Q: What does ωB97M-V//ωB97X-D3(BJ) give for the gas-phase dissociation AlCl(OSiH3)⁻ → AlCl + SiH3O⁻ (remark: not checked against measurements)?
A: The 0 K dissociation energy is 2.55 eV.

Q: What does r2SCAN+rVV10 give for Si(111) terminated with 1 ML H (one per top Si atom) and loaded with 2.6 HCl/nm² (periodic surface cell, 1.15 nm² in area) (remark: a rebuilt layer, which a real surface needn't reach; this method missed its lab check on level shifts)?
A: The slab VBM vs. vacuum is -5.35 eV and the vacuum-aligned CBM energy of the slab is -3.93 eV.

Q: What does HSE06 give for Al_Hf in the Mo(110)/m-HfO2(010)/Mo(110) stack (N = 9.4×10¹³ cm⁻², 2.9 Å from the electrode's outermost plane at interface 1, site with 1 Mo and 5 O bonds) (remark: one site in one model; includes another atom's leaving its site; a hybrid's energy for a metal is a doubtful reference; not checked against measurements)?
A: The ΔHf at the electrode Fermi level vs. fcc Al and hcp Hf is 1.36 eV.

Q: What does LAK on r2SCAN geometries give for an In atom (bonded to 5 O and 1 H; to 6 O without the defect; 1.84 Å from the defect) at an O vacancy holding one H (charge +1; as H on metal; the missing O was bonded to 2 In and 1 Zn; nearest metals In at 1.8 Å, Zn at 1.9 Å, In at 2.1 Å, In at 3.3 Å and Zn at 3.4 Å) in amorphous In-Ga-Zn-O (In:Ga:Zn = 3:1:1) (remark: such values missed their lab check, which had only other elements; a learned potential made the glass; includes a lasting rearrangement of the glass)?
A: The ¹¹⁵In quadrupolar coupling constant C_Q is 154 MHz.

Q: What does r2SCAN + spin-orbit coupling give for LiCa2Ge3 in Pnnm (r2SCAN structure, axes c < a < b)?
A: The resistivity–mean free path product for transport along a, constant-λ approximation is 75.1 ×10⁻¹⁶ Ω m², the b-axis ρ₀λ figure of merit in the constant-mean-free-path approximation is 693 ×10⁻¹⁶ Ω m², the resistivity–mean free path product for transport along c, constant-λ approximation is 18.0 ×10⁻¹⁶ Ω m² and the ρ·λ (constant-MFP model, with ρ taken as 3/Tr σ) is 42.7 ×10⁻¹⁶ Ω m².

Q: What does ωB97X-D3(BJ) give for gaseous SnEt2 (name: diethyltin)?
A: The Hirshfeld charge on Sn is 0.32 e and the Hirshfeld charge on each ethyl group is -0.16 e.

Task: estimate the ωB97M-V/SMD//B3LYP-D4 result for aqueous Si–N bond cleavage in Si(NH2)(OH)2-N(SiH3)2 (Si3N4 cluster model) by H2O with the assistance of H3PO4 (microsolvated by 3 extra waters, 1 mol/L etchant, associative route) (remark: this method missed its lab check; ωB97M-V's Si-N barriers are far below those from measured etch rates).
Answer: Gibbs energy of activation at 25 °C taken as the largest increase from the reactants or any preceding minimum 27.0 kJ/mol, log10 of the per-bond transition state theory rate in s⁻¹ at 25 °C in 1 M etchant 8.1 and base-10 logarithm of the second-order rate constant per bond in L/(mol·s) from the Eyring equation at 25 °C and infinite dilution 9.3

Task: estimate the TASK on r2SCAN geometries result for silicon-doped InP (F-43m) with a dopant concentration of 3.1×10²⁰ atoms/cm³ (1.56% of the indium replaced) (ordered doping with neutral centers, lattice parameters constrained to undoped r2SCAN+rVV10 values, excluding spin-orbit coupling) (remark: the same calculation in HSE06 missed its lab check; the band is ill-defined at some k-points; the Fermi level is uncertain; the sampled k-points may miss some valleys).
Answer: EF relative to the VB edge 2.425 eV and blue shift of the absorption edge 0.682 eV

Task: estimate the LAK on r2SCAN geometries result for an In atom (bonded to 5 O; 3.24 Å from the defect) at interstitial H (charge -1; as H on metal; nearest metals Ga at 1.8 Å, In at 2.0 Å, Zn at 2.3 Å, Ga at 2.9 Å and In at 3.2 Å) in am-InGaZnO4 (remark: such values missed their lab check, which had only other elements; a learned potential made the glass; usually not the lowest form at this charge; includes a lasting rearrangement of the glass).
Answer: ¹¹⁵In quadrupolar coupling constant C_Q 198 MHz

Q: What does ωB97X-D3(BJ) give for gaseous GaFCl (name: chlorofluorogallium)?
A: The zero point energy (ZPE) is 0.076 eV.

Task: estimate the ωB97M-V/SMD//B3LYP-D4 result for the first intermediate in the aqueous cleavage of the Hf-O bond of Hf(OH)3-OTi(OH)3 (a cluster model of doped or mixed HfO2) by H2O2 (keeping its O-O bond) (3 further explicit waters, etchant at 1 mol/L, a path on which the metal first binds the new group; at this point: with the bond whole and a new group other than water on the metal).
Answer: Hf-O Wiberg bond order (bond to the leaving group) 0.58, IAO partial charge of the central Hf 1.68 e and IAO-derived partial atomic charge on the O being displaced -0.77 e

Task: estimate the r2SCAN+rVV10 result for SiF4 adsorbed on bare TiN(100) (coverage 0.86 per nm², intact).
Answer: E_def(surface) 0.51 eV, adsorbate distortion energy 4.01 eV, interaction energy of the strained adsorbate and surface in the distortion/interaction analysis -6.33 eV, change in nonlocal dispersion energy on adsorption -0.38 eV, change in zero-point energy upon adsorption 0.02 eV and highest harmonic wavenumber of the adsorbate 898 cm-1

Task: estimate the RPBE//r2SCAN+rVV10 result for the removal of one surface atom as Ni(g) on NiAl(110) slab, initially bare, with Br surface coverage of 4.3 atoms per square nanometre (periodic surface cell, 0.92 nm² in area) (remark: not checked against measurements; an upper bound).
Answer: E_rem, lowest value among the sites found, any ligands sourced from the surface 4.82 eV

Q: What does PBEsol on r2SCAN geometries give for vacancy-mediated migration of Al in tantalum nitride in P-6m2 (on the N sublattice, in a pair with one N vacancy) (remark: not checked against measurements; may not be converged with the cell's size)?
A: The solute–vacancy binding energy (positive = attractive) is 0.75 eV.

Q: What does HSE06 give for monoclinic ZrO2, space group P21/c, with Sc on 12.5% and Nb on 12.5% of cation sites (0 GPa, Zr24Sc4Nb4O64 quasirandom supercell, single configuration) (remark: not checked against measurements)?
A: The mean electronic dielectric constant is 4.62.

Q: What does r2SCAN+rVV10 give for pyrrole adsorbed on amorphous Si3N4 with 4.3 NH2 and 4.3 NH per nm² (non-dissociative adsorption, θ = 0.86 nm⁻²) (remark: one small patch, and a learned potential made the glass; the surface is metastable, as it has a lower form)?
A: The shortest H···N hydrogen-bond distance in N-H···N, adsorbate as donor is 2.04 Å and the largest change in N-H bond length on adsorption is 0.019 Å.